1. GaInZnO₄ (space group #160), sodium replacing gallium (Na_Ga), ordered model, q = -2, n_def = 1×10²⁰ cm⁻³, T = 300 K, BTE-RTA without phonon-carrier scattering: HSE06 (partly with r²SCAN force constants) + T-matrix and Boltzmann transport (remark: the same calculation in r2SCAN missed its lab check on dopants that give free carriers; the defect's scattering is probably a little low; the real, disordered material conducts heat much less well) phonon mean free path (below which 50% of the heat is carried) 180 nm